First-principles data

Cu at the (20-21)[1-210] symmetric tilt boundary in hexagonal close-packed Ru, substituting for Ru, 1.39 solute atoms per nm² | LAK + Landauer transport (remark: the same calculation in r2SCAN missed its lab check on pure metals' clean boundaries; may not be converged) | added area-specific resistance vs. the undoped boundary: 0.066 fΩ m² | areal resistance: 0.532 fΩ m² | mean reflection coefficient for electrons: 44.5 % | Landauer conductance per unit area: 0.8362 ×10¹⁵ S/m²
Si at the [1-10]-tilt Σ3 (111) symmetric grain boundary in bcc Mo, substituting for Mo, 1.45 solute atoms per nm² | PBEsol + Landauer transport (remark: the same calculation in r2SCAN missed its lab check on pure metals' clean boundaries) | added area-specific resistance vs. the undoped boundary: 0.093 fΩ m² | areal resistance: 0.862 fΩ m² | mean reflection coefficient for electrons: 52.0 % | Landauer conductance per unit area: 0.6024 ×10¹⁵ S/m²
interstitial F at the θ-CuAl2 (101)[010] symmetric tilt grain boundary, 1.08 solute atoms per nm² | LAK + Landauer transport (remark: the same calculation in r2SCAN missed its lab check on pure metals' clean boundaries; a lower structure of the clean boundary exists; may not be converged) | added area-specific resistance vs. the undoped boundary: 0.104 fΩ m² | areal resistance: 0.781 fΩ m² | mean reflection coefficient for electrons: 42.8 % | Landauer conductance per unit area: 0.5476 ×10¹⁵ S/m²
substitutional Cl (on Si) at the (011) twin interface in Strukturbericht C54 TiSi2, 0.88 solute atoms per nm², with a the shortest axis and c the longest | r2SCAN + Landauer transport (remark: this method missed its lab check on pure metals' clean boundaries) | added area-specific resistance vs. the undoped boundary: 0.169 fΩ m² | areal resistance: 0.993 fΩ m² | mean reflection coefficient for electrons: 37.8 % | Landauer conductance per unit area: 0.3805 ×10¹⁵ S/m²
Σ3 (112) symmetric tilt grain boundary about the [1-10] axis in CsCl-type NiAl, with Zn substituting for Al, 2.49 solute atoms per nm² | PBEsol + Landauer transport (remark: the same calculation in r2SCAN missed its lab check on pure metals' clean boundaries; may not be converged) | added area-specific resistance vs. the undoped boundary: 0.014 fΩ m² | areal resistance: 0.295 fΩ m² | mean reflection coefficient for electrons: 23.6 % | Landauer conductance per unit area: 0.8022 ×10¹⁵ S/m²
P substituting for Al at the Σ3 (112)[1-10] symmetric tilt grain boundary in L12 Al3Sc, 1.22 solute atoms per nm² | PBEsol + Landauer transport (remark: the same calculation in r2SCAN missed its lab check on pure metals' clean boundaries; may not be converged) | added area-specific resistance vs. the undoped boundary: -0.010 fΩ m² | areal resistance: 1.73 fΩ m² | mean reflection coefficient for electrons: 49.4 % | Landauer conductance per unit area: 0.2857 ×10¹⁵ S/m²
Sn substituting for Ru at the Σ3 (112)[1-10] symmetric tilt grain boundary in CsCl-type RuAl, 4.59 solute atoms per nm² | LAK + Landauer transport (remark: the same calculation in r2SCAN missed its lab check on pure metals' clean boundaries; the solute changed the boundary's structure; may not be converged) | added area-specific resistance vs. the undoped boundary: 1.15 fΩ m² | areal resistance: 1.84 fΩ m² | mean reflection coefficient for electrons: 71.5 % | Landauer conductance per unit area: 0.3881 ×10¹⁵ S/m²
Ni-for-Si substitution at the (110) twin boundary of MnP-structure NiSi, 1.47 solute atoms per nm² | LAK + Landauer transport (remark: the same calculation in r2SCAN missed its lab check on pure metals' clean boundaries; may not be converged) | added area-specific resistance vs. the undoped boundary: 0.15 fΩ m² | areal resistance: 1.34 fΩ m² | mean reflection coefficient for electrons: 44.5 % | Landauer conductance per unit area: 0.3327 ×10¹⁵ S/m²
Ni-decorated Σ7(321)/[-111] STGB in bcc-W, substituting for W, 2.66 solute atoms per nm² | LAK + Landauer transport (remark: the same calculation in r2SCAN missed its lab check on pure metals' clean boundaries; the solute changed the boundary's structure; may not be converged) | added area-specific resistance vs. the undoped boundary: 0.31 fΩ m² | areal resistance: 1.68 fΩ m² | mean reflection coefficient for electrons: 54.9 % | Landauer conductance per unit area: 0.3265 ×10¹⁵ S/m²
Cl at the Σ3 (112) symmetric tilt boundary with a [1-10] tilt axis in fcc rhodium, substituting for Rh, 1.41 solute atoms per nm² | r2SCAN + Landauer transport (remark: this method missed its lab check on pure metals' clean boundaries; may not be converged) | added area-specific resistance vs. the undoped boundary: 0.055 fΩ m² | areal resistance: 0.423 fΩ m² | mean reflection coefficient for electrons: 49.5 % | Landauer conductance per unit area: 1.170 ×10¹⁵ S/m²
Cl solutes at the symmetric Σ11 (113)[1-10] tilt boundary in fcc Ir, substituting for Ir, 2.72 solute atoms per nm² | PBEsol with spin–orbit coupling + Landauer transport (remark: the same calculation in r2SCAN missed its lab check on pure metals' clean boundaries; may not be converged) | added area-specific resistance vs. the undoped boundary: 0.145 fΩ m² | areal resistance: 0.473 fΩ m² | mean reflection coefficient for electrons: 47.8 % | Landauer conductance per unit area: 1.011 ×10¹⁵ S/m²
C at the fcc Cu Σ13(510)[001] STGB, interstitial, 3.07 solute atoms per nm² | PBEsol + Landauer transport (remark: the same calculation in r2SCAN missed its lab check on pure metals' clean boundaries; may not be converged) | added area-specific resistance vs. the undoped boundary: 0.303 fΩ m² | areal resistance: 0.415 fΩ m² | mean reflection coefficient for electrons: 32.0 % | Landauer conductance per unit area: 0.7708 ×10¹⁵ S/m²
S substituting for Si at the (112)[1-10] symmetric tilt grain boundary in C11b MoSi2, 1.22 solute atoms per nm² | r2SCAN + Landauer transport (remark: this method missed its lab check on pure metals' clean boundaries; the functionals differ widely on the added resistance; may not be converged; sensitive to the cell, as the crystal has few channels) | added area-specific resistance vs. the undoped boundary: 0.6 fΩ m² | areal resistance: 15.5 fΩ m² | mean reflection coefficient for electrons: 66.7 % | Landauer conductance per unit area: 0.04319 ×10¹⁵ S/m²